{"compound": "gaseous ZnBrI⁺", "system": "doublet, cation of: bromoiodozinc", "method": "ωB97X-D3(BJ)", "Hirshfeld partial charge on zinc [e]": 0.59, "Hirshfeld partial charge on bromine [e]": -0.10, "Hirshfeld partial charge on iodine [e]": 0.51, "Hirshfeld spin density on Zn": 0.02, "Hirshfeld spin density on Br": 0.01, "Hirshfeld spin density on I": 0.97}
{"compound": "gaseous ZnEt(OH)⁺", "system": "doublet, cation of: ethyl(hydroxo)zinc", "method": "ωB97X-D3(BJ)", "Hirshfeld partial charge on zinc [e]": 0.77, "total Hirshfeld charge of the C₂H₅ ligand [e]": 0.42, "net Hirshfeld charge of the hydroxide ligand [e]": -0.19, "Hirshfeld spin density on Zn": 0.18, "Hirshfeld spin population on the ethyl ligand": 0.74, "OH ligand Hirshfeld spin population": 0.08}
{"compound": "gaseous ZnHI⁺", "system": "doublet, cation of: hydridoiodozinc", "method": "ωB97X-D3(BJ)", "Hirshfeld partial charge on zinc [e]": 0.58, "Hirshfeld partial charge on hydrogen [e]": -0.06, "Hirshfeld partial charge on iodine [e]": 0.48, "Hirshfeld spin density on Zn": 0.03, "Hirshfeld spin density on H": 0.00, "Hirshfeld spin density on I": 0.98}
{"compound": "gaseous Zn(tBu)2⁺", "system": "doublet, cation of: bis(tert-butyl)zinc", "method": "ωB97X-D3(BJ)", "Hirshfeld partial charge on zinc [e]": 0.54, "Hirshfeld charge on each tert-butyl ligand [e]": 0.23, "Hirshfeld spin density on Zn": 0.01, "Hirshfeld spin population on each tert-butyl ligand": 0.49}
{"compound": "gaseous ZnMeCl⁺", "system": "doublet, cation of: chloro(methyl)zinc", "method": "ωB97X-D3(BJ)", "Hirshfeld partial charge on zinc [e]": 0.76, "Hirshfeld charge on the CH₃ ligand [e]": 0.36, "Hirshfeld partial charge on chlorine [e]": -0.12, "Hirshfeld spin density on Zn": 0.20, "Hirshfeld spin population of the methyl group": 0.72, "Hirshfeld spin density on Cl": 0.08}
{"compound": "gaseous Zn(tBu)", "system": "name: (tert-butyl)zinc", "method": "ωB97X-D3(BJ)", "Hirshfeld partial charge on zinc [e]": 0.15, "net charge on the tert-butyl ligand from Hirshfeld population analysis [e]": -0.15, "Hirshfeld spin density on Zn": 0.63, "Hirshfeld spin population on the tert-butyl ligand": 0.38}
{"compound": "gaseous Zn(vinyl)2", "system": "name: divinylzinc", "method": "ωB97X-D3(BJ)", "Hirshfeld partial charge on zinc [e]": 0.52, "Hirshfeld charge on each vinyl ligand [e]": -0.26}
{"compound": "gaseous Zn(OH)⁻", "system": "singlet, anion of: hydroxozinc", "method": "ωB97X-D3(BJ)", "Hirshfeld partial charge on zinc [e]": -0.46, "net Hirshfeld charge of the hydroxide ligand [e]": -0.54}
{"compound": "gaseous ZnH(NH2)⁻", "system": "doublet, anion of: amidohydridozinc", "method": "ωB97X-D3(BJ)", "remark": "more diffuse functions might bind the anion more; the ion is at best metastable", "Hirshfeld partial charge on zinc [e]": -0.27, "q_Hirshfeld(terminal H on central Zn) [e]": -0.26, "stockholder (Hirshfeld) charge on the amido ligand [e]": -0.47, "Hirshfeld spin density on Zn": 0.81, "spin population (Hirshfeld) of the terminal hydrogen attached to the central zinc": 0.07, "net spin population on the amido moiety in the Hirshfeld scheme": 0.12}
{"compound": "gaseous ZnMe2(py)⁺", "system": "doublet, cation of: dimethyl(pyridine)zinc", "method": "ωB97X-D3(BJ)", "Hirshfeld partial charge on zinc [e]": 0.55, "minimum Hirshfeld partial charge on any one CH3 ligand [e]": -0.09, "highest Hirshfeld charge on any one methyl ligand [e]": 0.14, "Hirshfeld charge on the pyridine ligand [e]": 0.41, "Hirshfeld spin density on Zn": 0.13, "lowest spin population on any one methyl ligand from Hirshfeld analysis": 0.17}
{"compound": "gaseous ZnCl(NMe2)⁻", "system": "doublet, anion of: chloro(dimethylamido)zinc", "method": "ωB97X-D3(BJ)", "Hirshfeld partial charge on zinc [e]": 0.05, "Hirshfeld partial charge on chlorine [e]": -0.51, "q_Hirshfeld(NMe2) [e]": -0.53, "Hirshfeld spin density on Zn": 0.80, "Hirshfeld spin density on Cl": 0.08, "integrated spin density on the dimethylamido moiety (Hirshfeld partitioning)": 0.12}
{"compound": "gaseous Zn(NEtMe)", "system": "name: (ethylmethylamido)zinc", "method": "ωB97X-D3(BJ)", "Hirshfeld partial charge on zinc [e]": 0.27, "net Hirshfeld charge on the ethylmethylamide ligand [e]": -0.27, "Hirshfeld spin density on Zn": 0.86, "sum of Hirshfeld atomic spin populations over the ethylmethylamido ligand": 0.14}